Relaxed structures from a DFT study of a free-standing 0.6 nm diameter [110] nanowire of HfN (Fm-3m); 8 atoms per repeat

They can include metastable forms, forms that only their symmetry keeps from distorting, and reference structures, such as a clean host or a free molecule. Many lattices were held, and may come from another functional.

A wire (4 Hf and 4 N atoms), relaxed in PBEsol:
8
Lattice="3.1866 0 0 0 16.3 0 0 -8.15 14.1162" pbc="T F F"
N 1.593 4.554 4.736
Hf 1.593 6.216 5.739
Hf 0 3.689 5.787
N 0 5.488 7.039
N 1.593 2.662 7.077
Hf 1.593 4.462 8.329
Hf 0 1.933 8.377
N 0 3.596 9.381

A wire (4 Hf and 4 N atoms), relaxed in r2SCAN:
8
Lattice="3.1866 0 0 0 16.3 0 0 -8.15 14.1162" pbc="T F F"
N 1.593 4.566 4.74
Hf 1.593 6.26 5.694
Hf 0 3.69 5.773
N 0 5.448 7.043
N 1.593 2.702 7.073
Hf 1.593 4.46 8.344
Hf 0 1.89 8.423
N 0 3.584 9.376

A wire (4 Hf and 4 N atoms, spin-polarized), relaxed in r2SCAN:
8
Lattice="3.1866 0 0 0 16.3 0 0 -8.15 14.1162" pbc="T F F"
N 1.593 4.563 4.741
Hf 0 3.62 5.703
Hf 1.593 6.199 5.77
N 0 5.388 7.001
N 1.593 2.789 7.127
Hf 0 1.946 8.325
Hf 1.593 4.531 8.42
N 0 3.566 9.377
